Q: What does TASK give for LiIBr2 in R-3m, #166?
A: The hole mass (harmonic mean over directions) is 1.159 m_e.

Task: estimate the MGGAC result for ZnCdMg2Te4 in P-42m, #111.
Answer: hole mass (harmonic mean over directions) 0.418 m_e

Q: What does TASK give for Cu2LiNaS2 in Imm2, #44?
A: The hole mass (harmonic mean over directions) is 0.437 m_e.

Task: estimate the rSCAN result for RhTiLiSi in F-43m, #216 (remark: doubtful).
Answer: hole mass (harmonic mean over directions) 1.069 m_e

Task: estimate the AM05 result for SnCaSr2Te4 in P2/m, #10.
Answer: hole mass (harmonic mean over directions) 0.825 m_e

Q: What does r2SCAN+D3(BJ) give for AsTeS2 in P1, #1?
A: The hole mass (harmonic mean over directions) is 0.577 m_e, the shear modulus (Hill average) is 4.64 GPa, the Young's modulus (Hill average) is 11.72 GPa, the Poisson's ratio (Hill average) is 0.263 and the longitudinal speed of sound in a polycrystal is 1.956 km/s.

Task: estimate the DFT-r2SCAN result for SnCdPb3S5 in R3m, #160.
Answer: hole mass (harmonic mean over directions) 0.267 m_e

Task: estimate the SCAN result for HfLiNO in P-6m2, #187.
Answer: hole mass (harmonic mean over directions) 1.238 m_e

Task: estimate the DFT-r2SCAN result for Bi2CaSO3 in Cm, #8.
Answer: hole mass (harmonic mean over directions) 1.032 m_e and highest zone-centre vibration of the computed cell 511.6 cm⁻¹

Q: What does DFT-PBEsol give for BeSeO4 in I-4, #82 (remark: doubtful)?
A: The hole mass (harmonic mean over directions) is 2.672 m_e.

Task: estimate the r2SCAN+rVV10 result for InHg2CsSe4 in I222, #23 (remark: doubtful).
Answer: hole mass (harmonic mean over directions) 1.246 m_e

Q: What does DFT (LDA) give for KHf2N3 in P-3m1?
A: The hole mass (harmonic mean over directions) is 0.434 m_e.